Cs2Pt3Te4 (Fmmm); DD-r²SCANH; calculated energy band gap 1.88 eV
Au4Rb4Se2TeS (Imm2), 6 GPa; r²SCAN0; calculated energy band gap 3.37 eV
CuKCs4O2S (P4/mmm); DFT-r2SCAN; calculated energy band gap 1.17 eV
famatinite Cu3SbS4, under uniaxial strain of +2% in the [100] direction; DFT-HSE06 (remark: doubtful); calculated energy band gap 0.79 eV; vs observed: unstrained Cu3SbS4 (famatinite, I-42m): band gap = 0.74 eV (298 K)
Cu2ZnSnS2Te2 (Fmm2), at 4 GPa; r²SCAN+SOC; calculated energy band gap 0.00 eV
AlInSb2 (R3m), +0.75% biaxial strain parallel to (0001); TASK; calculated energy band gap 1.32 eV
chalcopyrite cadmium silicon diarsenide, under +3% shear between [110] and [001]; DFT-HSE06; calculated energy band gap 1.35 eV; vs observed: unstrained CdSiAs2 (chalcopyrite, I-42d): band gap = 1.55 eV (at Γ)
AgCuLa4Mg6 (Fmm2); DFT-HSE06; calculated energy band gap 0.00 eV
fluorite-type strontium dichloride; DD-RSH-CAM; calculated energy band gap 8.40 eV; vs observed: band gap = 7.5 eV
Cs2AcLaSe2S2 (P2/m); DFT-HSE06; calculated energy band gap 3.12 eV
Mo2NbSi6 (C222), -2% biaxial strain parallel to (001); DFT-HSE06; calculated energy band gap 0.00 eV
antiperovskite SnBa3O; CAM-B3LYP; calculated energy band gap 1.94 eV
Ba2SrO3 (Cmcm); TM; calculated energy band gap 2.48 eV
ZnAgIn2Ba (I4mm), at the lattice parameters of BaMg2AgZn; AM05; calculated energy band gap 0.00 eV
Mg3CdO4 (Cmmm); LC-ωPBE; calculated energy band gap 9.53 eV
HgPb2SeTe2 (Imm2); DFT-HSE06; calculated energy band gap 0.00 eV
MgLiKSe2 (I-4m2); DFT (LDA); calculated energy band gap 2.39 eV
beta-trilithium nitride; DFT-PBEsol; calculated energy band gap 1.19 eV; vs observed: Li3N (P6/mmm): band gap = 2.2 eV (300 K)
AcRbSeTe (R3m); DFT (LDA); calculated energy band gap 1.90 eV
Ag4Cl3Br (I-42m), under uniaxial strain of +0.75% in the [001] direction; DFT-HSE06; calculated energy band gap 2.63 eV
Al4GeO8 (C2/m), +2% uniaxial strain along [100], other dimensions held; DSH; calculated energy band gap 7.87 eV
SiGe (P-3m1), +1.5% biaxial strain parallel to (0001); BEEF-vdW; calculated energy band gap 0.00 eV; vs observed: Si0.5Ge0.5 (alloy, amorphous): optical gap = 1.45 eV (film, hydrogenated a-Si,Ge:H, about 50 at.% Ge, glow discharge, Tauc plot)
Mg2BaAs2 (Fddd), at the lattice parameters of BaMg2P2; DFT-r2SCAN; calculated energy band gap 1.15 eV
wurtzite boron monophosphide (P6_3mc); LMBJ; calculated energy band gap 1.91 eV; vs observed: BP (sphalerite): band gap = 2.1 eV (298 K, approximate)